Calculated properties

1. uncovered (111) face of rhodium, surface Rh atom (bonded to 9 Rh, and to N of the adsorbate; 0.1 Å above the adsorbate-free surface's top heavy atom) beside intact adsorbed tBuNH2, coverage 1.01 × 10¹⁴ cm⁻²: r2SCAN+rVV10 min. Rh-Rh bond distance 2.69 Å, length of the longest rhodium–rhodium bond 2.75 Å, bond length between surface Rh and adsorbate N 2.14 Å